* CdZn5S4Te2 in P3m1, Bi_Te (site 1 of 2), 1 of 8 replaced: hybrid DFT (HSE06) (remark: doubtful: a missing or small moment may come from starting with too little spin, or none) theoretical gap between the highest occupied and lowest unoccupied levels 0.000 eV, total spin magnetic moment of the cell 0.000 Bohr magnetons, largest atomic spin magnetic moment 0.000 Bohr magnetons